compound  space group  method  remark  result
Na4HgP2  R-3m, rhombohedral  r2SCAN+rVV10 with HSE06 band edges  -  p type limit above valence band 0.55 eV; n type limit below conduction band -0.43 eV
ordered CuGaSe1.5S0.5  C2, monoclinic  r2SCAN with HSE06 band edges  -  p type limit above valence band -0.28 eV; n type limit below conduction band 0.51 eV
BaB2Se4  Cccm, orthorhombic  r2SCAN+rVV10 with HSE06 band edges  only lower bounds  p type limit above valence band -0.35 eV; n type limit below conduction band 0.78 eV
Cu2CdGeTeSe3  Cm  r2SCAN+rVV10 with HSE06 band edges  -  p type limit above valence band -0.01 eV; n type limit below conduction band 0.22 eV
Sr3O(CO4)  I4/mcm  r2SCAN with HSE06 band edges  -  p type limit above valence band 1.11 eV; n type limit below conduction band 3.09 eV
Ba2YGaTe5  Cmc2_1, orthorhombic  r2SCAN+rVV10 with HSE06 band edges  -  p type limit above valence band 0.04 eV; n type limit below conduction band -0.46 eV
monazite-type BiPO4  P21/c  r2SCAN with HSE06 band edges  -  p type limit above valence band 1.56 eV
CuAu-ordered Ga0.5Al0.5N  -  r2SCAN with HSE06 band edges  -  p type limit above valence band 0.15 eV; n type limit below conduction band -0.82 eV
clinopyroxene magnesium metagermanate  C2/c, monoclinic  r2SCAN with HSE06 band edges  -  p type limit above valence band 1.36 eV; n type limit below conduction band -0.22 eV
RuSbS  P2_1/c, monoclinic  r2SCAN with HSE06 band edges  -  p type limit above valence band -0.40 eV; n type limit below conduction band -0.24 eV
Na2UO2(P2O7)  Pna21  r2SCAN with HSE06 band edges  only lower bounds  p type limit above valence band 1.41 eV
ordered Mg0.25Zn0.75S  P-43m, cubic  r2SCAN with HSE06 band edges  -  p type limit above valence band -0.04 eV; n type limit below conduction band 0.08 eV
GeSeS  P2_1/c, monoclinic  r2SCAN+rVV10 with HSE06 band edges  -  p type limit above valence band -0.04 eV; n type limit below conduction band -0.15 eV
SbOF3  P-1, triclinic  r2SCAN+rVV10 with HSE06 band edges  only lower bounds  p type limit above valence band 2.15 eV; n type limit below conduction band 1.19 eV
In2TeSe4  I4/m  r2SCAN+rVV10 with HSE06 band edges  -  p type limit above valence band 0.64 eV; n type limit below conduction band 0.38 eV
stannite Cu2CdSnTe4  -  r2SCAN+rVV10 with HSE06 band edges  -  p type limit above valence band -0.05 eV; n type limit below conduction band 0.28 eV
niobium iron antimonide half-Heusler  -  r2SCAN with HSE06 band edges  -  p type limit above valence band 0.01 eV; n type limit below conduction band -0.15 eV
SrGeTeO6  P312, trigonal  r2SCAN with HSE06 band edges  only lower bounds  p type limit above valence band 1.77 eV
rhombohedral lanthanum oxide fluoride  R-3m, rhombohedral  r2SCAN with HSE06 band edges  -  p type limit above valence band 1.36 eV
paralaurionite (lead chloride hydroxide)  -  r2SCAN+rVV10 with HSE06 band edges  -  p type limit above valence band 0.79 eV
lanthanum orthoantimonate  P2_1/c, monoclinic  r2SCAN with HSE06 band edges  only lower bounds  p type limit above valence band 1.22 eV; n type limit below conduction band 0.66 eV
Y3TaO7  C2221  r2SCAN with HSE06 band edges  -  p type limit above valence band 1.33 eV; n type limit below conduction band 0.99 eV
ordered CdGe0.5Si0.5As2  I-4, tetragonal  r2SCAN+rVV10 with HSE06 band edges  -  p type limit above valence band -0.24 eV; n type limit below conduction band -0.16 eV
InGa2As3  Cc  r2SCAN+rVV10 with HSE06 band edges  -  p type limit above valence band -0.77 eV; n type limit below conduction band -0.55 eV
BaSr2O3  P-3m1, trigonal  r2SCAN with HSE06 band edges  only lower bounds  p type limit above valence band 0.42 eV; n type limit below conduction band -0.17 eV
CuSi2P3  Cc, monoclinic  r2SCAN with HSE06 band edges  -  p type limit above valence band -0.49 eV; n type limit below conduction band -0.38 eV
Bi4V2O11  Cm  r2SCAN with HSE06 band edges  The perfect crystal gains by a distortion that a defect or a carrier set off in another calculation, so it is probably unstable at 0 K, and these numbers are for the undistorted form  p type limit above valence band 1.92 eV
ordered Sn0.75Ge0.25O2  Immm, orthorhombic  r2SCAN with HSE06 band edges  -  p type limit above valence band 0.79 eV; n type limit below conduction band -2.13 eV
YBS3O12  C2/c, monoclinic  r2SCAN with HSE06 band edges  only lower bounds  p type limit above valence band 0.82 eV; n type limit below conduction band 2.97 eV
LaCO  C2/m, monoclinic  r2SCAN with HSE06 band edges  only lower bounds  p type limit above valence band 3.25 eV; n type limit below conduction band -0.23 eV
ordered Hg0.25Cd0.75Se  P-43m, cubic  r2SCAN+rVV10 with HSE06 band edges  -  p type limit above valence band -0.10 eV; n type limit below conduction band -0.62 eV